Calculated properties

an O vacancy with added H near the interface of amorphous SiO2 on amorphous InGaZnO4, 3.1 Å into the amorphous InGaZnO4 from interface 2; HSE (remark: one site in one model; the glass itself may hold the carrier; the passivant doesn't stay bonded at the defect; an unsure charge correction; its depth differs with its charge; this method missed its lab check); transition level above valence band of amorphous InGaZnO4 (+3/+1): 2.28 eV
nitrogen substituting for oxygen together with added hydrogen near the amorphous Al$_{2}$O$_{3}$/amorphous InGaZnO$_{4}$ interface, 6.6 Å into the amorphous InGaZnO4 from interface 2; HISS (remark: one site in one model; the passivant doesn't stay bonded at the defect; includes a wider rearrangement of the stack; an unsure charge correction; its depth differs with its charge; the same calculation in HSE06 missed its lab check); transition level above valence band of amorphous InGaZnO4 (+6/0): 2.39 eV
interstitial oxygen near the interface between amorphous HfO$_{2}$ and the underlying amorphous InGaZnO$_{4}$, 1.1 Å into the amorphous HfO2 from interface 2, bonded to 1 Hf + 1 O + 1 Zn at charge +2, bonded to 3 Hf at charge -2; r²SCAN (remark: one site in one model; one charge is only metastable; the same calculation in HSE06 missed its lab check); transition level above valence band of amorphous InGaZnO4 (0/-1): 1.82 eV